Calculated properties

| crystal | symmetry | method | remark | result |
|---|---|---|---|---|
| InAl2N3 | Imm2 | DFT (PBEsol) | - | lowest optical phonon at the zone centre (negative if imaginary) 162.6 cm⁻¹; mean lattice thermal conductivity at 300 K 80.12 W/(m K); mean lattice thermal conductivity at 300 K with a single isotope of each element 80.49 W/(m K) |
| Ir2InGa | P4/mmm | DFT (PBEsol) | - | lowest optical phonon at the zone centre (negative if imaginary) 67.23 cm⁻¹; resistivity from phonons at 300 K (in the basal plane) 7.306 μΩ cm; resistivity from phonons at 300 K (along c) 6.251 μΩ cm; electron-phonon coupling constant λ 0.272; electrons' mean free path at 300 K 20.53 nm |
| ZrRhCoAl | F-43m | vdW-DF2 | not the ground state | lowest optical phonon at the zone centre (negative if imaginary) 161.6 cm⁻¹ |
| K₂BiOF₅ | I4mm | r2SCAN meta-GGA | - | lowest optical phonon at the zone centre (negative if imaginary) -33.88 cm⁻¹; mean electronic relative permittivity 2.170; long-wavelength refractive index (mean over directions) 1.473 |